First-principles data

Q: What does r²SCAN give for K₂In₂B₂P₄O₁₆(OH)₂ (space group P1̄)?
A: The electric field gradient (EFG) Vzz at potassium nuclei is -1.26 ×10²¹ V/m², the EFG asymmetry parameter η at the K site is 0.90, the magnitude of the K quadrupole coupling constant is 1.83 MHz, the highest nuclear quadrupole resonance frequency of potassium is 1.03 MHz, the electric field gradient (EFG) Vzz at indium nuclei is 1.55 ×10²¹ V/m² and the EFG asymmetry parameter η at the In site is 0.66.